Formula & Space group & Case & Theory & Remark & Result \\
\hline
monoclinic Ag$_{5}$CuSn$_{2}$ & Pm & +2.4% biaxial strain in the (001) plane, other dimensions held & PET-MAD-S 1.6 (machine-learned potential) & - & energy difference ΔE with respect to the unstrained lattice 10.77 meV per atom; ⟨σ$_{∥}$⟩ (tension positive) 3.733 GPa \\
anatase HfO2 & I41/amd & +1% biaxial strain in the (001) plane, other dimensions held & MACE-MPA-0+D3(BJ) (machine-learned potential) & - & energy difference ΔE with respect to the unstrained lattice 3.480 meV per atom; ⟨σ$_{∥}$⟩ (tension positive) 3.880 GPa \\
orthorhombic NaSrTa$_{2}$O$_{6}$ & Cmmm & +2% biaxial strain in the (001) plane & PBEsol & doubtful & energy difference ΔE with respect to the unstrained lattice 9.958 meV per atom; ⟨σ$_{∥}$⟩ (tension positive) 6.943 GPa \\
orthorhombic GeSi$_{2}$ & Imm2 & -0.8% biaxial strain in the (001) plane & PBEsol & - & energy difference ΔE with respect to the unstrained lattice 1.375 meV per atom; ⟨σ$_{∥}$⟩ (tension positive) -1.290 GPa \\
cubic Na$_{3}$SbSe$_{4}$ & I$\bar{4}$3m & -2.4% biaxial strain in the (001) plane & SevenNet-0 (machine-learned potential) & - & energy difference ΔE with respect to the unstrained lattice 3.203 meV per atom; ⟨σ$_{∥}$⟩ (tension positive) -0.811 GPa \\
rhombohedral Sn$_{2}$Si$_{3}$C$_{4}$Ge & R3m & -0.5% biaxial strain in the (0001) plane & MACE-MPA-0 (machine-learned potential) & - & energy difference ΔE with respect to the unstrained lattice 0.513 meV per atom; ⟨σ$_{∥}$⟩ (tension positive) -1.112 GPa \\
tetragonal HfZr$_{3}$O$_{8}$ & P$\bar{4}$m2 & +0.5% biaxial strain in the (001) plane & PET-OMat-S (machine-learned potential) & - & energy difference ΔE with respect to the unstrained lattice 0.963 meV per atom; ⟨σ$_{∥}$⟩ (tension positive) 2.669 GPa \\
trigonal Sn$_{3}$S$_{5}$Se & P3m1 & -2.25% biaxial strain in the (0001) plane, other dimensions held & PET-OMAD-S+D3(BJ) (machine-learned potential) & - & energy difference ΔE with respect to the unstrained lattice 11.79 meV per atom; ⟨σ$_{∥}$⟩ (tension positive) -4.131 GPa \\
Ga2TeSe & P63mc & +3% biaxial strain in the (0001) plane, other dimensions held & LDA & - & energy difference ΔE with respect to the unstrained lattice 14.25 meV per atom; ⟨σ$_{∥}$⟩ (tension positive) 2.811 GPa \\
monoclinic SrCu$_{2}$N$_{2}$ & P2/m & +1.5% biaxial strain in the (010) plane, other dimensions held & SevenNet-0 (machine-learned potential) & - & energy difference ΔE with respect to the unstrained lattice 3.839 meV per atom; ⟨σ$_{∥}$⟩ (tension positive) 2.769 GPa \\
rutile GeO$_{2}$ & P4$_{2}$/mnm & +1.5% uniaxial strain along [001] & rigid-ion Morse (force field) & - & energy difference ΔE with respect to the unstrained lattice 2.952 meV per atom; uniaxial tensile stress (negative in compression) 6.621 GPa \\
CdF$_{2}$ & - & 2D form, +0.8% uniaxial strain along a shortest lattice vector & RPBE & - & energy difference ΔE with respect to the unstrained lattice 0.273 meV per atom; σ$_{2D}$ (uniaxial, tensile positive) 0.297 N/m \\
trigonal YScAlN$_{3}$ & P3m1 & +1.5% biaxial strain in the (0001) plane & MACE-MPA-0 (machine-learned potential) & - & energy difference ΔE with respect to the unstrained lattice 6.697 meV per atom; ⟨σ$_{∥}$⟩ (tension positive) 6.058 GPa \\
monoclinic In$_{2}$GeSiO$_{7}$ & Cm & +1.6% biaxial strain in the (001) plane & MACE-MPA-0 (machine-learned potential) & - & energy difference ΔE with respect to the unstrained lattice 3.351 meV per atom; ⟨σ$_{∥}$⟩ (tension positive) 2.589 GPa \\
tetragonal HgBr & I4/mmm & +1.12% shear strain between [110] and [001] & PET-OMAD-S+D3(BJ) (machine-learned potential) & - & energy difference ΔE with respect to the unstrained lattice 0.101 meV per atom; shear stress σ$_{s}$ 0.108 GPa \\
hexagonal ZnS & P6$_{3}$mc & -1.6% biaxial strain in the (0001) plane & r²SCAN & - & energy difference ΔE with respect to the unstrained lattice 5.257 meV per atom; ⟨σ$_{∥}$⟩ (tension positive) -2.647 GPa \\